Crystal; Space group; Functional; Result
SrHCl3; P21/c, #14; r²SCAN; "hole eff. mass (17° from a) 3.6 m0; hole eff. mass (b direction) 5.3 m0; hole effective mass mh* at 17° from the (001) normal 6.1 m0"
hafnium ruthenium iodide (HfRuI6); P-31m, #162; r2SCAN+rVV10; "ab-plane hole mass 7.6 m0; hole effective mass along c 6.7 m0"
CuSe6F2; P-1, #2; r2SCAN+rVV10; "hole effective mass at 19° from the b axis 0.93 m0; m* of holes at 14° from the normal to (100) 3.6 m0; hole effective mass mh* at 15° from the (001) normal 4.5 m0"
PuLiOSe; P4/nmm, #129; r²SCAN; "ab-plane hole mass 9.1 m0; hole effective mass along c 8.7 m0"
SiTe2; P21/c, #14; r2SCAN+rVV10; "hole effective mass along a direction 2° from [10−1] 0.34 m0; hole eff. mass (b direction) 0.67 m0; hole effective mass along a direction 2° from [101] 0.72 m0"
barium strontium manganese sulfide (BaSrMnS3); Pnma, #62; r2SCAN+rVV10; "hole effective mass along c 2.9 m0; hole effective mass along a 4.3 m0; hole eff. mass (b direction) 17 m0"
MgSiS3; P21/m, #11; r2SCAN+rVV10; "hole eff. mass (b direction) 0.45 m0; hole eff. mass (3° from a) 11 m0"
GaAlCl4; Pnna; r2SCAN+rVV10; "hole effective mass along c 2.2 m0; hole effective mass along a 4.2 m0; hole eff. mass (b direction) 12 m0"
rubidium gallium aluminum chloride (RbGaAl2Cl8); R-3, #148; r2SCAN+rVV10; ab-plane hole mass 4.6 m0
indium chromium selenide (InCrSe3); Pnma, #62; r2SCAN+rVV10; "hole effective mass along c 1.4 m0; hole effective mass along a 1.5 m0; hole eff. mass (b direction) 2.2 m0"
C8H15ClN4O3; P-1, #2; r2SCAN+rVV10; "mh at 17° to [001] 4.2 m0; hole eff. mass (14° from a) 20 m0"
tungsten oxide (WO3); P21/c, #14; r²SCAN; "hole effective mass along a 2.0 m0; hole eff. mass (b direction) 2.2 m0"
VI2Br; Amm2, #38; r2SCAN+U+rVV10; "hole eff. mass (b direction) 0.99 m0; hole effective mass along c 1.9 m0; hole effective mass along a 2.0 m0"
cesium silver bromide (Cs4AgBr3); Cmmm, #65; r2SCAN+rVV10; "hole effective mass along c 1.3 m0; hole eff. mass (b direction) 13 m0"
silver mercury fluoride (AgHgF3); R3c, #161; r²SCAN; "ab-plane hole mass 6.5 m0; hole effective mass along c 18 m0"
CuMnInTe3; Cm; r2SCAN+rVV10; "hole eff. mass (b direction) 0.29 m0; mh at 3° to [001] 1.4 m0; m* of holes at 3° from the normal to (100) 24 m0"
Fr5AgO2Se; P4/mmm; r2SCAN+rVV10; ab-plane hole mass 1.1 m0
CaLaCuTeS2; Cmcm; r2SCAN+rVV10; "hole effective mass along a 0.23 m0; hole effective mass along c 2.1 m0; hole eff. mass (b direction) 4.7 m0"
In(SeH)Se; Pc; r2SCAN+rVV10; "hole effective mass along c 0.58 m0; hole eff. mass (b direction) 0.87 m0; hole effective mass perpendicular to the bc plane 5.5 m0"
rubidium calcium hydride (Rb2CaH4); I4/mmm, #139; r²SCAN; "ab-plane hole mass 1.8 m0; hole effective mass along c 4.0 m0"
francium iron selenide (Fr2FeSe2); Ibam, #72; r2SCAN+rVV10; "hole effective mass along a 7.5 m0; hole effective mass along c 22 m0"
columbite-type V2ZnO6; -; r²SCAN; "hole effective mass along a 3.0 m0; hole effective mass along c 3.4 m0; hole eff. mass (b direction) 7.9 m0"
barium strontium bismuth nitride (Ba3Sr3Bi2N2); P63/mmc, #194; r2SCAN+rVV10; "ab-plane hole mass 0.52 m0; hole effective mass along c 0.20 m0"
vanadium molybdenum oxide (VMoO5); Cm, #8; r2SCAN+U; "hole eff. mass (b direction) 1.5 m0; mh at 3° to [001] 5.6 m0"
TlOsS2O8; C2/m, #12; r²SCAN; "hole effective mass along a 6.1 m0; hole eff. mass (b direction) 8.7 m0"
Am(NO3)(SO4)·3H2O; P21/m; r2SCAN+rVV10; hole eff. mass (b direction) 24 m0
lithium magnesium osmium hydride (LiMg4Os2H13); P63/mmc, #194; r²SCAN; "ab-plane hole mass 7.9 m0; hole effective mass along c 10 m0"
rubidium copper bromide (RbCu2Br3); Cmcm, #63; r2SCAN+rVV10; "hole effective mass along c 9.1 m0; hole eff. mass (b direction) 18 m0; hole effective mass along a 23 m0"
RaB2F8; C2/m, #12; r²SCAN; "hole eff. mass (b direction) 9.8 m0; hole eff. mass (4° from a) 16 m0"
GdPSeS3; P21/m; r2SCAN+rVV10; "hole eff. mass (b direction) 0.36 m0; hole effective mass along a direction 6° from [10−1] 1.4 m0; hole effective mass along a direction 10° from [101] 2.1 m0"
K2La(NO3)5·2H2O; Fdd2, #43; r²SCAN; "hole eff. mass (b direction) 42 m0; hole effective mass along c 44 m0; hole effective mass along a 49 m0"
YCuSeS; P3m1; r²SCAN; "ab-plane hole mass 0.60 m0; hole effective mass along c 1.1 m0"